Simulation summary

Q: What does RPBE give for the Σ55 (9-52)[11-2] symmetric tilt grain boundary in bcc Nb (remark: the same calculation in r2SCAN missed its lab check)?
A: The grain boundary formation energy is 1.204 J/m².

Task: estimate the r²SCAN result for the Σ25 (430)[001] symmetric tilt grain boundary in rock-salt TiN (remark: not checked against measurements).
Answer: GBE 1.936 J/m² and interfacial excess volume per unit area 0.36 Å